Formula  Case  Theory  Remark  Result
a Ga vacancy near the interface of amorphous HfO2 on amorphous InGa3Zn2O8  3.0 Å into the amorphous InGa3Zn2O8 from interface 1  TASK  one site in one model; a metastable level in HSE06; includes a wider rearrangement of the stack; the same calculation in HSE06 missed its lab check  (-1/-3) charge transition level above the VBM of amorphous InGa3Zn2O8 1.04 eV
an O vacancy near the interface of amorphous Al2O3 on amorphous InGa3Zn2O8  4.0 Å into the amorphous InGa3Zn2O8 from interface 1, at a site bonded to 2 Ga + 1 In  HSE06  one site in one model; the glass itself may hold the carrier; a nearby site is lower; a lower state of another sort isn't counted; not converged with the cell's size; a lower structure may be missing; this method missed its lab check  (+2/0) charge transition level above the VBM of amorphous InGa3Zn2O8 2.44 eV; separation between the amorphous InGa3Zn2O8 conduction-band edge and the +2/0 trap level, E_C − E_t 0.42 eV; (+2/0) charge transition level above the VBM of amorphous Al2O3 2.20 eV; separation between the amorphous Al2O3 conduction-band edge and the +2/0 trap level, E_C − E_t 3.23 eV